With DFT (r2SCAN), we obtain for Hf6NiRu5 (space group Immm, no. 71) a hafnium 5d density of states at the Fermi energy per eV per hafnium atom of 0.21, a nickel 3d density of states at the Fermi energy per eV per nickel atom of 0.35 and a ruthenium 4d density of states at the Fermi energy per eV per ruthenium atom of 0.13.
Calculations on Y6As2PS3 (space group C2/m) with DFT (r2SCAN) yield an yttrium 4d density of states at the Fermi energy per eV per yttrium atom of 0.52, an arsenic 4s density of states at the Fermi energy per eV per arsenic atom of 0.004, an arsenic 4p density of states at the Fermi energy per eV per arsenic atom of 0.085, a phosphorus 3p density of states at the Fermi energy per eV per phosphorus atom of 0.065 and a sulfur 3p density of states at the Fermi energy per eV per sulfur atom of 0.069.